Task: estimate the HSE06+D3 result for Ga2In2Bi2Se9 in C2/m (remark: doubtful: the cell's symmetry or starting geometry may have kept it from a lower structure).
Answer: calculated band gap 0.62 eV

Q: What does HSE06 hybrid DFT give for the (10-10) face of Ti3AsSe3 in P63/m (8.5 Å thin film)?
A: The calculated band gap is 0.00 eV.